DFT results

Task: estimate the DFT (r2SCAN) result for Mg5RhPd4 (space group P4/mmm).
Answer: colour CIELAB (L*) 83, colour CIELAB (a*) 0.00, colour CIELAB (b*) 6 and colour CIELAB (C*) 6

Q: What does hybrid DFT (HSE06) give for F12 Sb2 Sr1 (space group P-1, triclinic)?
A: The calculated band gap is 7.24 eV.